Calculated properties

RPBE predicts that a (010)-oriented ordered NiGe₀.₅Si₀.₅ surface (space group P2₁/m, #11) (film thickness 6.8 Å) (remark: doubtful: it includes the strain energy of another functional's geometry) has a surface energy per unit area of 1.5 J/m2.